Computed values

formula & symmetry & theory & result \\
\hline
Sr$_{2}$Au$_{4}$ZnSi$_{3}$ & P-4m2 & r2SCAN & unscreened free-carrier plasma energy ħω_p 5.13 eV; minimum unscreened plasma energy over polarizations 4.88 eV; ħω of the lowest plasmon 13.28 eV; plasmonic quality factor −ε$_{1}$/ε$_{2}$ at 633 nm 0.10; absorptance averaged over the solar spectrum in the opaque limit 38 %; visible light transmittance of a 10 nm film 28 % \\
SrYCuSi3 & Fmmm & r2SCAN & unscreened free-carrier plasma energy ħω_p 3.24 eV; minimum unscreened plasma energy over polarizations 2.44 eV; ħω of the lowest plasmon 14.32 eV; absorptance averaged over the solar spectrum in the opaque limit 55 %; visible light transmittance of a 10 nm film 28 %; bandwidth of hyperbolic dispersion 0.00 eV \\
ordered Hf$_{0.75}$Zr$_{0.25}$N & P6$_{3}$/mmc & r2SCAN & unscreened free-carrier plasma energy ħω_p 4.02 eV; minimum unscreened plasma energy over polarizations 3.80 eV; ħω of the lowest plasmon 3.30 eV; above-plasmon transparency window width 0.00 eV; plasmonic quality factor −ε$_{1}$/ε$_{2}$ at 633 nm 1.3; absorptance averaged over the solar spectrum in the opaque limit 28 % \\
YMgAu$_{2}$Ga$_{2}$ & P-3m1 & r2SCAN & unscreened free-carrier plasma energy ħω_p 5.79 eV; minimum unscreened plasma energy over polarizations 5.15 eV; ħω of the lowest plasmon 13.66 eV; plasmonic quality factor −ε$_{1}$/ε$_{2}$ at 633 nm 0.45; absorptance averaged over the solar spectrum in the opaque limit 38 %; visible light transmittance of a 10 nm film 41 % \\
Y$_{2}$Ni$_{3}$IrGa$_{4}$ & P-4m2 & r2SCAN & unscreened free-carrier plasma energy ħω_p 4.53 eV; minimum unscreened plasma energy over polarizations 3.68 eV; ħω of the lowest plasmon 14.36 eV; plasmonic quality factor −ε$_{1}$/ε$_{2}$ at 633 nm 0.33; absorptance averaged over the solar spectrum in the opaque limit 37 %; visible light transmittance of a 10 nm film 29 % \\
La$_{2}$CuGa & P4/mmm & r2SCAN & unscreened free-carrier plasma energy ħω_p 4.15 eV; minimum unscreened plasma energy over polarizations 4.00 eV; ħω of the lowest plasmon 11.63 eV; plasmonic quality factor −ε$_{1}$/ε$_{2}$ at 633 nm 0.18; absorptance averaged over the solar spectrum in the opaque limit 38 %; visible light transmittance of a 10 nm film 22 % \\
Mg3Zn2Ga2 & Immm & r2SCAN & unscreened free-carrier plasma energy ħω_p 7.16 eV; minimum unscreened plasma energy over polarizations 5.11 eV; ħω of the lowest plasmon 12.70 eV; plasmonic quality factor −ε$_{1}$/ε$_{2}$ at 633 nm 0.05; absorptance averaged over the solar spectrum in the opaque limit 26 %; visible light transmittance of a 10 nm film 8 % \\
Ti$_{6}$V$_{7}$ & R-3m & r2SCAN & unscreened free-carrier plasma energy ħω_p 2.36 eV; minimum unscreened plasma energy over polarizations 1.60 eV; ħω of the lowest plasmon 10.56 eV; plasmonic quality factor −ε$_{1}$/ε$_{2}$ at 633 nm 0.05; absorptance averaged over the solar spectrum in the opaque limit 35 %; visible light transmittance of a 10 nm film 13 % \\